Calculated properties

Within r²SCAN, SrMg3Cu (Pm-3m) is found to have an optical reflectivity R at 450 nm of 64 %, an optical reflectivity R at 550 nm of 62 %, an optical reflectivity R at 633 nm of 60 % and an optical reflectivity R at 650 nm of 58 %.